* Ba2Pt6AlGe [C2/m]: r2SCAN DOS at the Fermi level (SOC included) 0.38 per eV per atom
* Zr$_2$SbSe$_2$ [R-3m, rhombohedral]: r²SCAN+rVV10 Zr 4d orbital occupancy per atom 2.9, Sb 5s orbital occupancy per atom 1.5, occupied Sb 5s band center relative to the Fermi level -10.49 eV, Sb 5p orbital occupancy per atom 3.8, occupied Sb 5p band center relative to the Fermi level -3.69 eV, Se 4p orbital occupancy per atom 4.5
* C$_{17}$H$_{16}$N$_2$O [P1, triclinic]: r²SCAN+rVV10 calculated E$_g$ 4.1 eV
* VScLiO$_4$ [Imma, orthorhombic]: r²SCAN+U VB1–VB2 splitting in the spin channel of the VBM 0.00 eV